When the reaction HfCl4 → HfCl3* + Cl* (opening one of the surface's Si-O bonds) on amorphous SiO2 with 4.1 F per nm² (1.45 nm² cell, gas at 10 Pa) is calculated with transition-state theory on HSE06-D3(BJ)//r2SCAN+rVV10 (remark: r2SCAN+rVV10 missed its lab check on sticking probabilities; one patch of a glass that a learned potential made; the product can fall back, so it assumes a further step that takes 1 s; the slab has a lower form; with estimated vibrations), the log₁₀ of the net reaction rate per surface site (s⁻¹) at 150 °C, side reactions ignored is -7.5, the log₁₀ of the net reaction rate per surface site (s⁻¹) at 250 °C, side reactions ignored is -6.9, the log₁₀ of the net reaction rate per surface site (s⁻¹) at 350 °C, side reactions ignored is -7.8 and the log₁₀ of the net reaction rate per surface site (s⁻¹) at 450 °C, side reactions ignored is -8.6. We ran transition-state theory on r2SCAN+rVV10 on the reaction [C6H5O]* + MoO2Cl2 → Cl* + [C6H5O]MoO2Cl at a full inhibitor layer of phenol (bound by phenol + OH* → C6H5O* + H2O; 3.6 per nm²) on amorphous Al₂O₃ with 7.2×10¹⁴ OH/cm² (surface cell area 1.11 nm², p = 10 Pa) (remark: not checked against measurements; from a constrained structure, not a true saddle; one patch of a glass that a learned potential made; the products lie above the transition state; the slab has a lower form; with estimated vibrations) and found that its log₁₀ of the net reaction rate per surface site (s⁻¹) at 250 °C, side reactions ignored is -2.9, its log₁₀ of the net reaction rate per surface site (s⁻¹) at 400 °C, side reactions ignored is -2.5 and its log₁₀ of the net reaction rate per surface site (s⁻¹) at 550 °C, side reactions ignored is -2.2.